First-principles data

When Fe1 O7 Sc1 Zn4 (P3m1, no. 156) is calculated with r2SCAN+U, the volume per atom is 12 Å³ per atom.